Compound; Case; Theory; Remark; Core-level Ru 3d5/2 binding energy (from the Fermi level, calibrated to one measured line) [eV]; Core-level Ru 3d5/2 binding-energy shift (relative to the substrate's own line) [eV]; Initial-state part of the Ru 3d5/2 shift (relative to the substrate's own line) [eV]; Final-state (screening) part of the Ru 3d5/2 shift (relative to the substrate's own line) [eV]
Ru(0001) with a quarter monolayer of atomic oxygen adsorbed at hcp hollows in a (2×2) arrangement; "surface Ru atom (bonded to O and 9 Ru, and to F of the adsorbate; 1.1 Å below the adsorbate-free surface's top heavy atom) beside reacted SF6 (split into F3S (with no bond to the surface) and 3 × F (on Ru)), coverage 0.99 × 10¹⁴ cm⁻²"; r²SCAN ΔSCF on r²SCAN+rVV10 geometries; "its lab check passed, but had no case like this; other products may be lower"; 280.20; 0.21; 0.31; -0.10